{"formula": "defect chalcopyrite zinc thiogallate", "case": "neutral point defect Vac_Ga (site 2 of 2), calculated in a cell of 35 atoms", "xc": "r2SCAN", "mean outward relaxation of the nearest neighbours around the defect [Å]": -0.027, "largest atomic shift in the host crystal [Å]": 0.062}
{"formula": "ScInN2", "sg": "Pmm2", "case": "neutral Sc-on-In antisite (site 1 of 3), 24-atom cell", "xc": "r2SCAN", "mean outward relaxation of the nearest neighbours around the defect [Å]": -0.049, "largest atomic shift in the host crystal [Å]": 0.072}
{"formula": "NaScNCl", "sg": "R3m", "case": "neutral scandium on the sodium site, 52 atoms per supercell", "xc": "PBEsol", "mean outward relaxation of the nearest neighbours around the defect [Å]": -0.147, "largest atomic shift in the host crystal [Å]": 0.180}
{"formula": "HfZrGe2O8", "sg": "C2", "case": "neutral Hf-on-Ge antisite (site 1 of 2), 24-atom cell", "xc": "r2SCAN", "mean outward relaxation of the nearest neighbours around the defect [Å]": 0.178, "largest atomic shift in the host crystal [Å]": 0.182}